Computed values

At the r²SCAN+rVV10 level, AlMe2Cl adsorbed on bare monoclinic HfO2(001) (coverage 0.95 per nm², intact) (remark: the surface is metastable, as it has a lower form; a bond of the surface opens) shows a surface deformation energy of 0.89 eV, an energy cost of distorting the adsorbate from its free geometry to its adsorbed geometry of 1.24 eV, an interaction energy between the deformed adsorbate and the deformed surface of -5.49 eV and a dispersion component of the adsorption energy from the nonlocal correlation functional of -0.39 eV.

According to r²SCAN+rVV10, BH$_{3}$ on 2×1-reconstructed Si$_{0.5}$Ge$_{0.5}$(100) with both atoms of each dimer capped by one H (molecularly adsorbed at 0.82 per nm²) (remark: one random arrangement of the alloy) has a surface deformation energy of 0.33 eV, an energy cost of distorting the adsorbate from its free geometry to its adsorbed geometry of 0.51 eV, an interaction energy between the deformed adsorbate and the deformed surface of -1.73 eV, a dispersion component of the adsorption energy from the nonlocal correlation functional of -0.12 eV, a change in zero-point energy upon adsorption of 0.12 eV and a maximum harmonic frequency of the adsorbate of 2619 1/cm.

According to r²SCAN+rVV10, N2H4 adsorbed on Si(100)-(2×1), with one F on each dimer atom (coverage 0.85 per nm², intact) has a surface deformation energy of 0.68 eV, an energy cost of distorting the adsorbate from its free geometry to its adsorbed geometry of 0.02 eV, an interaction energy between the deformed adsorbate and the deformed surface of -1.52 eV, a dispersion component of the adsorption energy from the nonlocal correlation functional of -0.26 eV, a change in zero-point energy upon adsorption of 0.11 eV and a maximum harmonic frequency of the adsorbate of 3545 1/cm.

According to r²SCAN+rVV10, iPrOH adsorbed on TiN(111), with a full layer of O in the places of the next N (molecularly adsorbed at 1.08 per nm²) (remark: an idealized termination; a bond of the surface opens) has a surface deformation energy of 1.41 eV, an energy cost of distorting the adsorbate from its free geometry to its adsorbed geometry of 0.08 eV, an interaction energy between the deformed adsorbate and the deformed surface of -2.14 eV and a dispersion component of the adsorption energy from the nonlocal correlation functional of -0.22 eV.

According to r²SCAN+rVV10, Ta(NMe2)5 adsorbed on α-cristobalite SiO2(101) with 2.4 OSiMe3 and 2.4 OH per nm² (molecularly adsorbed at 0.61 per nm²) (remark: one of several forms of this termination) has a surface deformation energy of 0.08 eV, an energy cost of distorting the adsorbate from its free geometry to its adsorbed geometry of 0.06 eV, an interaction energy between the deformed adsorbate and the deformed surface of -0.81 eV and a dispersion component of the adsorption energy from the nonlocal correlation functional of -0.66 eV.

At the r²SCAN+rVV10 level, atomic H adsorbed on bare Al(111) (coverage 0.91 per nm²) shows a surface deformation energy of 0.03 eV, an interaction energy between the deformed adsorbate and the deformed surface of -2.18 eV, a dispersion component of the adsorption energy from the nonlocal correlation functional of -0.03 eV, a change in zero-point energy upon adsorption of 0.12 eV and a maximum harmonic frequency of the adsorbate of 838 1/cm.

At the r²SCAN+rVV10 level, AlCl3 on InP(100) (2×2) with P dimers each bearing a single H (non-dissociative adsorption, θ = 0.72 nm⁻²) shows a surface deformation energy of 0.28 eV, an energy cost of distorting the adsorbate from its free geometry to its adsorbed geometry of 0.69 eV, an interaction energy between the deformed adsorbate and the deformed surface of -2.80 eV, a dispersion component of the adsorption energy from the nonlocal correlation functional of -0.34 eV, a change in zero-point energy upon adsorption of 0.01 eV and a maximum harmonic frequency of the adsorbate of 561 1/cm.

At the r²SCAN+rVV10 level, Pt(MeCp)Me3 adsorbed on fluorinated α-Al2O3(0001), with 15.3 bridging F per nm² (molecularly adsorbed at 0.73 per nm²) shows a surface deformation energy of 0.00 eV, an energy cost of distorting the adsorbate from its free geometry to its adsorbed geometry of 0.02 eV, an interaction energy between the deformed adsorbate and the deformed surface of -0.48 eV and a dispersion component of the adsorption energy from the nonlocal correlation functional of -0.41 eV.

According to r²SCAN+rVV10, Mo(NMe2)4 adsorbed on W(110), with half a layer of O in threefold hollows (2×1) (molecularly adsorbed at 0.88 per nm²) has a surface deformation energy of 0.90 eV, an energy cost of distorting the adsorbate from its free geometry to its adsorbed geometry of 3.01 eV, an interaction energy between the deformed adsorbate and the deformed surface of -6.38 eV and a dispersion component of the adsorption energy from the nonlocal correlation functional of -1.44 eV.

According to r²SCAN+rVV10, Zr(NEtMe)4 adsorbed on bare monoclinic ZrO2(-111) (molecularly adsorbed at 0.75 per nm²) has a surface deformation energy of 1.36 eV, an energy cost of distorting the adsorbate from its free geometry to its adsorbed geometry of 2.60 eV, an interaction energy between the deformed adsorbate and the deformed surface of -7.53 eV and a dispersion component of the adsorption energy from the nonlocal correlation functional of -1.31 eV.

At the r²SCAN+rVV10 level, HexSH adsorbed on β-Si3N4(0001) with 6.0 NH2 and 6.0 NH per nm² (molecularly adsorbed at 0.67 per nm²) shows a surface deformation energy of 0.01 eV, an energy cost of distorting the adsorbate from its free geometry to its adsorbed geometry of 0.03 eV, an interaction energy between the deformed adsorbate and the deformed surface of -0.68 eV and a dispersion component of the adsorption energy from the nonlocal correlation functional of -0.40 eV.